Computed values

- bare GaN(10-10) surface, ordered monolayer of the sulfonic acid C12H26O3S (R-SO3H → RSO3* + H*, R = dodecyl, H* on a surface anion): r2SCAN+rVV10 on rev-vdW-DF2 geometries (remark: not checked against measurements; a small difference, which magnifies errors) ΔE per added molecule (2.43 → 3.04 molecules/nm², ΔE < 0 favorable) -5.2 eV, ΔE per added molecule (3.04 → 4.06 molecules/nm², ΔE < 0 favorable) -3.8 eV
- ZnO (P63mc) with Ce on 2.78% of the Zn sites (1.2×10²¹ cm⁻³), periodic array of neutral dopants, at the undoped r2SCAN lattice, site symmetry m, no spin-orbit coupling: TASK on r2SCAN geometries (remark: the same calculation in HSE06 missed its lab check; another form is close in energy, and other methods may prefer it) rigid-band optical mass m*_opt along c of the undoped crystal at matched electron density 0.447 m_0, optical effective mass normal to c of the undoped host at the same electron density in the rigid-band approximation 0.467 m_0
- antipolar orthorhombic (Pbca) HfO2 with Ce on 12.5% of the cation sites, clamped to the polar phase's (111) plane at +2% biaxial strain, in its own lowest orientation, one quasi-random Hf28Ce4O64 cell: DFT-PBEsol (remark: not checked against measurements) pseudocubic short-axis length 5.108 Å, middle pseudocubic lattice parameter 5.139 Å, largest pseudocubic lattice parameter 5.297 Å
- hydroxylated monoclinic HfO2(-111), with 2.3 terminal OH, 2.3 bridging OH and 2.3 H2O per nm², O atom (bonded to Mo, and to Hf of the surface) of intact adsorbed MoO2Cl2, coverage 0.76 per nm²: HSE06 ΔSCF on r2SCAN+rVV10 geometries (remark: its lab check passed, but had no case like this; a bond of the surface opens) BE(O 1s) relative to E_vac of the surface prior to adsorption (single-line experimental calibration) 535.78 eV, O 1s BE shift from the substrate signal 1.06 eV